Compound  Symmetry  Theory  Shear modulus [GPa]  Young's modulus [GPa]
TlAu2K  Pmma  r2SCAN  10  27
WV  Pm-3m  r2SCAN  60  168
SnTi4PbSr2O12  Imm2  r2SCAN  44  111
Ni3CoSi8  Pm-3m  r2SCAN  86  222
NbCoGe  F-43m  r2SCAN  108  274
InPbCaNaSe4  Imma  r2SCAN  29  72
Ag3Mn  P4/nmm  r2SCAN  35  93
Nb4Ta2Ca3O12  Pmm2  PBEsol  88  226
W3Si4O8S6  P-62m  r²SCAN+rVV10  37  93
Zr2Sc2MgN5  Immm  r2SCAN  169  404
LaBa3O4  C2/m  r2SCAN  43  110
Ba2In2O6  Amm2  r2SCAN  46  120
BeCu2SiSe4  I-42m  r2SCAN  36  94
Mg4NiO5  R-3m  r²SCAN+U  129  310
TiCu2Se3  Pmmn  r2SCAN  13  31
YTiGe  I4/mmm  LDA  43  113
V4Ga2O13  C2/m  r²SCAN+U  60  157
SbSiTe3  R-3  r²SCAN+rVV10  14  35
Fe2Mn3K2O10  C2/m  r²SCAN+U  35  91
BaSi2  I41/amd  r²SCAN+rVV10  23  60
PtLiAsO5  P-1  r2SCAN  42  107
trirutile Fe2TeO6  -  r²SCAN+U  101  260
Fe7Ni3  C2/m  r2SCAN  69  183
Pt5Si3  Pbam  r2SCAN  35  99
Mg3H4O  Cmcm  r²SCAN+rVV10  34  86
Be16BC7  Fm-3m  r2SCAN  214  472
CuMg5O6  C2  r²SCAN+U  109  268
Ag3AuGa4Te8  P1  r²SCAN+rVV10  18  49
AlSi4C4N  R3m  r2SCAN  181  427
ThMgAsN  R-3m  r2SCAN  48  121
Sn4TiS6  Cc  r²SCAN+rVV10  9  24
Mo3Sc2GeB2  I-42m  r2SCAN  114  278